| compound | symmetry | system | theory | result | observed |
|---|---|---|---|---|---|
| AuSbAsBr | P3m1 | at 2 GPa | PBE | cell parameter a 3.843 angstrom; unit cell dimension c 22.52 angstrom; ρ 8.192 g/cm^3; avg. NN distance r_NN 2.796 angstrom; mean first-shell distance at the Br site 2.976 angstrom | - |
| PbZnO2 | P4/nmm | +3% biaxial strain in the (001) plane | PBEsol | cell parameter a 4.100 angstrom; unit cell dimension c 8.649 angstrom; ρ 6.959 g/cm^3; avg. NN distance r_NN 2.201 angstrom; shortest Pb–neighbor distance in the first coordination shell 2.345 angstrom; longest Pb–X distance (X = first-shell neighbor) 2.345 angstrom | - |
| SrSnTi2Se6 | P4/mmm | pressurized to 4.5 GPa | PBE | cell parameter a 4.903 angstrom; unit cell dimension c 9.804 angstrom; ρ 5.465 g/cm^3; avg. NN distance r_NN 2.650 angstrom; shortest Sr–neighbor distance in the first coordination shell 3.467 angstrom; longest Sr–X distance (X = first-shell neighbor) 3.513 angstrom | - |
| In2GaAlN4 | P3m1 | +0.5% biaxial strain in the (0001) plane | PBEsol | cell parameter a 3.351 angstrom; unit cell dimension c 10.89 angstrom; ρ 5.993 g/cm^3; avg. NN distance r_NN 1.996 angstrom; shortest In–neighbor distance in the first coordination shell 2.101 angstrom; longest In–X distance (X = first-shell neighbor) 2.177 angstrom | - |
| NiAuAg6In4 | Cm | +1% biaxial strain parallel to (010) | r2SCAN | cell parameter a 10.28 angstrom; cell parameter along the b axis 9.556 angstrom; unit cell dimension c 5.175 angstrom; ρ 10.23 g/cm^3; avg. NN distance r_NN 2.829 angstrom; shortest In–neighbor distance in the first coordination shell 2.761 angstrom | - |
| Ge3Sn3Si2 | Cm | at 1.5 GPa | PBE | cell parameter a 10.45 angstrom; cell parameter along the b axis 4.224 angstrom; unit cell dimension c 10.19 angstrom; ρ 4.654 g/cm^3; avg. NN distance r_NN 2.503 angstrom; shortest Sn–neighbor distance in the first coordination shell 2.584 angstrom | - |
| CaTa2V2O11 | R-3m | - | PBE+U | cell parameter a 5.629 angstrom; unit cell dimension c 26.02 angstrom | - |
| Mg3Zn2S5 | Immm | -3% uniaxial strain along [010] | PBEsol | cell parameter a 3.648 angstrom; cell parameter along the b axis 4.968 angstrom; unit cell dimension c 18.21 angstrom; ρ 3.662 g/cm^3; avg. NN distance r_NN 2.484 angstrom; shortest Mg–neighbor distance in the first coordination shell 2.484 angstrom | - |
| Cd6S3Se2Te | P31m | -3% uniaxial strain along [1-100] | PBE | cell parameter a 7.369 angstrom; unit cell dimension c 7.141 angstrom; ρ 5.113 g/cm^3; avg. NN distance r_NN 2.607 angstrom; shortest Cd–neighbor distance in the first coordination shell 2.565 angstrom; longest Cd–X distance (X = first-shell neighbor) 2.843 angstrom | - |
| CuAlTe2 | P3m1 | pressurized to 4 GPa | PBEsol | cell parameter a 4.144 angstrom; unit cell dimension c 6.834 angstrom; ρ 5.647 g/cm^3; avg. NN distance r_NN 2.497 angstrom; shortest Te–neighbor distance in the first coordination shell 2.467 angstrom; longest Te–X distance (X = first-shell neighbor) 2.668 angstrom | CuAlTe2 (chalcopyrite, I-42d) at ambient pressure: density 5.5 g/cm³ |
| Ag3Cu3Sn2 | Pm | +1% biaxial strain in the (100) plane | PBE | cell parameter a 5.123 angstrom; cell parameter along the b axis 4.644 angstrom; unit cell dimension c 5.786 angstrom; ρ 9.070 g/cm^3; avg. NN distance r_NN 2.798 angstrom; shortest Sn–neighbor distance in the first coordination shell 2.794 angstrom | - |
| Pb3S2Se | P-3m1 | -1.6% biaxial strain parallel to (0001) | LDA | cell parameter a 4.117 angstrom; unit cell dimension c 10.43 angstrom; ρ 8.296 g/cm^3; avg. NN distance r_NN 2.931 angstrom; shortest S–neighbor distance in the first coordination shell 2.918 angstrom; longest S–X distance (X = first-shell neighbor) 2.919 angstrom | - |